Computed values

| formula | system | functional | remark | energy cost of removing a neutral fluorine atom with all atomic positions fixed [eV] |
|---|---|---|---|---|
| m-ZrO2(-111) fluorinated to 18.0 F atoms/nm² | recoil ejection of F from the surface, F recoil perpendicular to and away from the surface, site 0.86 Å below the outermost atom, 2 F–Zr surface bonds, cell area 1.33 nm², 0 K | DFT (r2SCAN) | not checked against measurements | 6.88 |